| formula | symmetry | system | experiment | functional | remark | workfunction [eV] |
|---|---|---|---|---|---|---|
| tantalum molybdenum selenide (TaMoSe4) | Cm | 2D sheet, 1L nanosheet | - | DFT (PBEsol) | - | 5.46 |
| Li3Al2 | R-3m | (0001) surface, 4.7 Å film | - | DFT (LDA) | - | 2.34 |
| cobalt nickel silicide (Co2NiSi6) | I4/mmm | (100) face, d_slab = 3.8 Å | - | r2SCAN+rVV10 | doubtful: the cell's symmetry or starting geometry may have kept it from a lower structure | 4.86 |
| lautite (CuAsS) | Pnma | (010) surface, 7.5 Å film | - | RPBE | - | 4.89 |
| ordered RuGe0.5Si0.5(100) surface | P21 | d_slab = 14.4 Å | - | DFT (PBE) | - | 4.56 |
| Ti5Nb | Cm | (010) surface, 5.7 Å film | - | optB88-vdW | - | 3.59 |
| rock-salt ZrC | Fm-3m | (001) surface, 9.3 Å film | ZrC (Fm-3m): work function 3.8 eV | DFT (PBEsol) | - | 4.02 |
| cobalt nickel silicide (CoNi2Si6) | P-3m1 | (10-10) face, d_slab = 13.0 Å | - | DFT (PBE) | - | 4.75 |